Calculated properties

| Formula | Functional | Result |
|---|---|---|
| +6.5%-strained rhenium (0001) surface with adsorbed O atoms | HSE06 | O adsorption energy at 1/4 ML -4.12 eV; change in work function at 1/4 ML -0.08 eV |
| Ru (10-11) grain boundary with S at interstitial site 1 | r2SCAN (on a learned potential's structure) | specific resistance 0.6985 fΩ m² |
| chemisorbed oxygen on Nb(110) dosed at 600 K with 2 L of O2 | kinetic Monte Carlo on the mean of r2SCAN and BEEF-vdW | oxygen coverage 0.15 ML |
| Ge hopping along O-Si⁴⁺-O at a Si(110)/SiO2 interface, model A (around 21: Si-O-Si 141° and 117°) at -0.1% strain with charge +1 | HSE | formation energy relative to the atom in crystalline Si and a host with the same charge 4.49 eV; migration barrier 0.113 eV |